First-principles data

Q: What does PBEsol give for Lu substituting for Sc (4-fold site) in Sc5AgSe8 (space group I-4m2) (1 in 10)?
A: The energy of substitution is -0.15 eV.

Q: What does PBEsol give for Hg$_{11}$BiTe$_{12}$ (space group C2)?
A: The a is 15.33 Å, the unit cell dimension b is 8.881 Å and the cell length c is 10.46 Å.